DFT results

Task: estimate the r²SCAN+rVV10 result for a bilayer of MoSiGeN4 (N-Ge-N-Mo-N-Si-N from the bottom) on WSi2N4 in AbBcBbA AcCbCcA stacking (sites lettered from the bottom, anions in capitals, strained to a common lattice) (remark: not checked against measurements).
Answer: energy relative to the AbBcBbA BaAcAaB stacking 85.20 meV per unit cell, interlayer spacing d (between the facing atomic planes) 3.416 angstrom and change in electrostatic potential from the bottom vacuum to the top vacuum 566.1 mV